At the HSE06-D3(BJ)//r2SCAN+rVV10 with a ωB97M-V cluster correction level, the etch step (*O)3Si(OH) + HF(g) + H2O(g) → (*O)2SiF(OH) + *OH + H2O(g) (HF breaking the Si-O back bond, with H2O as the proton's relay) on SiO₂ (amorphous) with 2.1 × 10¹⁴ OSiMe3/cm² and 2.1 × 10¹⁴ OH/cm² (reaction site: Si, initial bonds to O: 1.60, 1.61, 1.62 and 1.65 Å, bond broken: 1.61 Å, cell area: 1.45 nm²) (remark: not checked against measurements; one patch of a glass that a learned potential made; one site of one small amorphous model; the product is barely a minimum) shows an energy of reaction from infinitely separated reactants to surface-bound products prior to desorption of 0.40 eV. According to DD-PBE0 on HSE06 geometries, a lanthanum-for-hafnium substitution paired with a fluorine-for-oxygen substitution in m-HfO₂ (charge -1, spin 1/2, on the O site with 3 Hf at a mean 2.08 Å, about C1 symmetry, nucleus: Hf with 7 O at 2.05 to 2.23 Å, 3.54 Å from the atom with the most spin) (remark: this charge is never the stable one) has a spin-up minus spin-down electron count in the atom's Voronoi cell of 0.011 electrons.